First-principles data

When one impact of a neutral 25 eV He atom on clean W(100) (incident along the normal, on a line that passes 1.81 Å from W at the top and 1.89 Å from W at the top, slab at 0 K) is calculated with PBEsol on r2SCAN geometries (remark: not checked against measurements; one trajectory, not a mean), the lasting change in total energy on going from the undisturbed target and free incident particle to the relaxed target plus any departed particles at rest is 1.48 eV.

When one impact of a neutral 25 eV Ne atom on dimerized Si(100) (2×1) with a single F chemisorbed on every dimer atom (incident along the normal, aimed at a point 0.1 Å from the highest Si atom, on a line that passes 0.59 Å from F 1.5 Å above the top and 0.10 Å from Si at the top, slab at 0 K) is calculated with DFT-r2SCAN (remark: not checked against measurements; one trajectory, not a mean), the lasting change in total energy on going from the undisturbed target and free incident particle to the relaxed target plus any departed particles at rest is 3.27 eV.

We ran RPBE on r2SCAN geometries on one impact of a neutral 50 eV Ar atom on β-Si3N4(0001) functionalized with 6.0 F/nm² and 6.0 NH/nm² (incident along the normal, aimed at a point 0.1 Å from the highest Si atom, on a line that passes 0.93 Å from F 1.1 Å above the top and 0.10 Å from Si 0.1 Å below the top, slab at 0 K) (remark: not checked against measurements; one trajectory, not a mean) and found that its lasting change in total energy on going from the undisturbed target and free incident particle to the relaxed target plus any departed particles at rest is 3.79 eV.

We ran PBEsol on r2SCAN geometries on one impact of a neutral 25 eV Ar atom on clean monoclinic HfO2(-111) surface (incident at 55° from the normal, on a line that passes 1.80 Å from Hf 1.2 Å below the top and 1.58 Å from O 0.4 Å below the top, slab at 0 K) (remark: not checked against measurements; one trajectory, not a mean) and found that its lasting change in total energy on going from the undisturbed target and free incident particle to the relaxed target plus any departed particles at rest is 1.24 eV.

We ran PBEsol on r2SCAN geometries on one impact of a neutral 25 eV Ar atom on reconstructed F-terminated amorphous SiO2 (incident along the normal, aimed at a point 0.1 Å from the highest atom, which is F, on a line that passes 0.10 Å from F 0.8 Å above the top and 1.02 Å from Si 0.4 Å below the top, slab at 0 K) (remark: not checked against measurements; a longer run might end differently; the slab is thin for this impact; one trajectory, not a mean; a learned potential made the glass) and found that its lasting change in total energy on going from the undisturbed target and free incident particle to the relaxed target plus any departed particles at rest is 4.28 eV.